TlTbTe2 [No. 166], at 300 K by r2SCAN+rVV10 -> frequency at which the normalised accumulated lattice thermal conductivity reaches 50% 28 cm⁻¹, frequency at which the normalised accumulated lattice thermal conductivity reaches 90% 103 cm⁻¹
alpha-Sr3(PO4)2, at 300 K by r²SCAN -> frequency at which the normalised accumulated lattice thermal conductivity reaches 50% 81 cm⁻¹, frequency at which the normalised accumulated lattice thermal conductivity reaches 90% 212 cm⁻¹
Sr2InRh3O8 [No. 160], at 600 K by r²SCAN -> frequency at which the normalised accumulated lattice thermal conductivity reaches 50% 110 cm⁻¹, frequency at which the normalised accumulated lattice thermal conductivity reaches 90% 263 cm⁻¹
CaBe2As2 [P-3m1], at 600 K by r²SCAN -> frequency at which the normalised accumulated lattice thermal conductivity reaches 50% 116 cm⁻¹, frequency at which the normalised accumulated lattice thermal conductivity reaches 90% 168 cm⁻¹
Sr5Mn5O13 [No. 83], at 300 K by r2SCAN+U -> frequency at which the normalised accumulated lattice thermal conductivity reaches 50% 69 cm⁻¹, frequency at which the normalised accumulated lattice thermal conductivity reaches 90% 263 cm⁻¹
InAl7N8 [No. 8], at 300 K by r²SCAN -> frequency at which the normalised accumulated lattice thermal conductivity reaches 50% 92 cm⁻¹, frequency at which the normalised accumulated lattice thermal conductivity reaches 90% 321 cm⁻¹
CaAsP [Pm], at 600 K by r²SCAN -> frequency at which the normalised accumulated lattice thermal conductivity reaches 50% 60 cm⁻¹, frequency at which the normalised accumulated lattice thermal conductivity reaches 90% 144 cm⁻¹
Mg3SeS2 [No. 71], at 600 K by r²SCAN -> frequency at which the normalised accumulated lattice thermal conductivity reaches 50% 64 cm⁻¹, frequency at which the normalised accumulated lattice thermal conductivity reaches 90% 193 cm⁻¹